compound	space group	theory	remark	energy of mixing from Au5Sn and Cu5Sn in the R32 structure [meV/atom]
Cu2Au3Sn	#1	PET-OMAD-S (machine-learned potential)	doubtful: the cell and its end members may not have kept one structure	-7.143